DFT results

r2SCAN+rVV10 run on TcCl3 (space group C2/m) finished: avg. Bader charge (Tc) = 1.34 e, avg. Bader charge (Cl) = -0.45 e
r2SCAN+rVV10 run on Rb2As2P (space group Fmmm) finished: avg. Bader charge (Rb) = 0.77 e, avg. Bader charge (As) = -0.45 e, avg. Bader charge (P) = -0.64 e